VSe2 (R-3m) was studied in PBEsol+SOC, where its magnetic moment equals 0.2 μB per atom.
FeRh₂In (P4/mmm) was studied in vdW-DF2, where its magnetic moment equals 1.1 μB per atom.
Within DFT (r2SCAN), ZrRhCo₄ (F-43m) is found to have a magnetic moment of 1.2 μB per atom.
TiNbCoSi₂ (I-4m2) (under an applied pressure of 2.5 GPa) was studied in DFT (r2SCAN), where its magnetic moment equals 0.5 μB per atom.